First-principles data

| crystal | system | theory | remark | result |
|---|---|---|---|---|
| amorphous InGaZnO4 with a low mass density of 5.53 g cm⁻³ | O atom (bonded to 1 Ga and 3 Zn at 1.86 to 2.08 Å), melt-quench model no. 5, without defects | HSE06 on r2SCAN geometries | such values missed their lab check; a learned potential made the glass; the sign means little, as η is near 1 | quadrupole coupling C_Q of ¹⁷O 2.59 MHz |
| hydrogen atom transfer from adsorbed AlH(N(CH3)3) to the Mo(110) surface leaving adsorbed Al(N(CH3)3) | - | r2SCAN+rVV10//rev-vdW-DF2 | the same calculation in rev-vdW-DF2 missed its lab check | activation barrier from the adsorbed reactant 0.03 eV |
| Ti(NH)I* → TiI* + NH* on N/Ti-terminated TiN(100) | - | optB88-vdW//rev-vdW-DF2 | this method puts whole depositions too far uphill | reaction energy (each species adsorbed separately) 2.35 eV |
| bare Rh(111) | Cl atom (in Cl4Mo; bonded to Mo, and to Rh of the surface; one of 2 alike) of the adsorbed product of the step MoCl5 → MoCl4* + Cl*, coverage 1.01 per nm² | PBEsol ΔSCF on r2SCAN+rVV10 geometries | not checked against measurements; the product may have lower forms | core-level Cl 2p3/2 binding-energy shift (relative to Cl bonded to H in gaseous HCl, after adding the adsorbate-free surface's work function) -3.62 eV |